- amorphous In-Ga oxide (In:Ga = 1:1), O atom (bonded to 2 In and 1 Ga at 1.82 to 2.15 Å), defect-free, quenched sample 6: r²SCAN (remark: such values missed their lab check; a learned potential made the glass) ¹⁷O quadrupole coupling C_Q (eQV_zz/h) 5.18 MHz, asymmetry parameter of the nuclear quadrupole interaction 0.71
- unsupported ultrathin film of rutile-phase TiO2 (P42/mnm) consisting of 6 cation planes parallel to (110), 2×1 cell, bare faces, 1 strontium in place of titanium and 1 oxygen vacancy per 38 Å² cell, dopants in the middle layers: r2SCAN+rVV10 (remark: not checked against measurements) average bond-vector distortion on doping, cation layer 1 from the surface, two-face average 0.03 Å, average bond-vector distortion on doping, cation layer 2 from the surface, two-face average 0.09 Å, average bond-vector distortion on doping, cation layer 3 from the surface, two-face average 0.68 Å
- one Cd atom on free-standing monolayer GaS with one S vacancy in the upper face: r2SCAN+rVV10 (remark: this method missed its lab check; a lower state that displaces an atom of the sheet isn't counted) E_ads at the most favorable site, referenced to the isolated atom, positive for binding 0.30 eV, most favourable site energy per Cd atom relative to bulk Cd 1.03 eV, ΔE at the most stable site, relative to an adatom on the defect-free sheet -0.15 eV
- InF3 (01-12) surface, ligand transfer F* + SiCl4 → Cl* + SiFCl3, which hands Cl to a top In atom (originally bonded to 6 F; already with 2 Cl in place of as many F), cell area 1.17 nm²: ωB97M-V//r2SCAN+rVV10 (remark: not checked against measurements; a state may be metastable) E_rxn for the most stable form of the surface found, isolated reactants to isolated products -0.48 eV
- 4H-SiC in P63mc, Re on Si's site, 4H polytype, charge +2, spin 1/2, on the quasi-cubic site of Si, about C1 symmetry, nucleus: Si with 4 C at 1.87 to 1.94 Å, 3.18 Å from the atom with the most spin: DD-PBE0 on HSE06 geometries (remark: the isotropic part lacks core polarization) A_iso(²⁹Si) -28.9 MHz, ²⁹Si anisotropic HFCC A_aniso (A∥ = A_iso + 2A_aniso) -2.93 MHz
- amorphous phase of In-Ga-Zn-O with 1:3:6 cation stoichiometry, H atom (neighbours Ga at 1.63 Å (which has 4 O), In at 1.94 Å (5 O), Zn at 2.20 Å (3 O); nearest O at 2.39 and 2.39 Å) at an O vacancy holding one H (charge -1; as H on metal; the missing O was bonded to 1 In, 1 Ga and 2 Zn; nearest metals Zn at 1.6 Å, Zn at 1.8 Å, Ga at 2.2 Å, In at 2.3 Å and Zn at 2.6 Å): HSE06 on r2SCAN geometries (remark: such values missed their lab check, which had only other elements; a learned potential made the glass; it may ionize in a larger cell; metals trap two of the electrons, and in HSE06 such forms are almost never as stable as charge +1) quadrupolar coupling C_Q(²H) 0.058 MHz, asymmetry parameter of the nuclear quadrupole interaction 0.68
- C-type yttrium oxide, interstitial Mn, in the lowest-lying minimum on its diffusion path: r²SCAN (remark: a rival form or path lies close; not checked against measurements) relaxation volume of the defect with charge +2, electron chemical potential at the VBM 12.1 Å^3, relaxation volume ΔV_rel of the +2 charge state, Fermi energy at the conduction band edge 20.8 Å^3
- GaN(10-10) with Ga-NH2 and N-H surface groups, one on each top Ga and N atom, reaction N-H* + Ga(NMe2)3 → N-Ga(NMe2)2* + HNMe2 (first ligand exchange), surface supercell of 0.99 nm²: transition-state theory on r2SCAN+rVV10 (remark: this method missed its lab check on barriers; the products lie above the transition state) log10 k (s⁻¹) for barrier crossing from the adsorbed state, 100 °C 4.1, log10 k (s⁻¹) for barrier crossing from the adsorbed state, 200 °C 6.0, log10 k (s⁻¹) for barrier crossing from the adsorbed state, 300 °C 7.2, log10 k (s⁻¹) for barrier crossing from the adsorbed state, 400 °C 8.1
- Zr-doped stepped Rh(211) (one dopant atom on the Rh site 2.2 Å below the surface): rev-vdW-DF2 signed vertical distance of Zr above the clean slab's top atoms -2.13 Å, shift of Zr from its lattice site 0.11 Å, d_min(Zr–Rh) 2.62 Å, Bader charge on Zr 1.59 e, largest shift in a host atom's position 0.11 Å
- HfO2 in Pca21, Mg on Hf's site next to Si on Hf's site, charge -1, spin 1/2, about C1 symmetry, nucleus: Hf with 7 O at 2.03 to 2.44 Å, 2.44 Å from the atom with the most spin: HSE06 (remark: this charge is never the stable one; the electron may be partly the host's own) Voronoi spin population of the atom -0.004 electrons, atomic d spin population ρ_d (PAW sphere) -0.003 electrons
- RhSi in Pnma, Be on Si's site: r²SCAN (remark: not checked against measurements) dissolution energy of Be with elemental bulk Be and Si as reference states 1.16 eV
- Ru(0001), with a full layer of H in fcc hollows, recoil ejection of Ru from the surface, Ru kicked along the outward surface normal with 8.639 eV, bonded by 9 Ru-Ru and 3 Ru-H bonds, 1.04 Å beneath the topmost atom, 1.01 nm² supercell, T = 0 K, single trajectory: r2SCAN molecular dynamics Ru height change z(139.39 fs) − z(0) 3.52 Å, Ru height change z(185.59 fs) − z(0) 4.02 Å